Calculated properties

## 4H-carborundum, Ni in an interstitial position (Ni_{i}), 4H polytype, charge +2, spin 1, about C3v symmetry, nucleus: C with 4 Si at 1.88 to 1.90 Å, 5.0 Å from the atom with the most spin, mean of 6 alike
r2SCAN on HSE06 geometries results
remark: in a test radical the isotropic part was over 25% off the all-electron value
isotropic HFCC for ¹³C: 1.85 MHz
dipolar ¹³C hyperfine coupling constant T (A∥ = a_iso + 2T): 0.36 MHz

## cubic diamond (carbon), As-vacancy complex (As_{C}–V_{C}), charge 0, spin 1/2, about C2h symmetry, nucleus: C with 4 C at 1.54 to 1.56 Å, 2.47 Å from the atom with the most spin, mean of 4 alike
DD-PBE0 on HSE06 geometries results
isotropic HFCC for ¹³C: 6.10 MHz
dipolar ¹³C hyperfine coupling constant T (A∥ = a_iso + 2T): 1.78 MHz
spin-up minus spin-down electron count in the atom's Voronoi cell: 0.012 electrons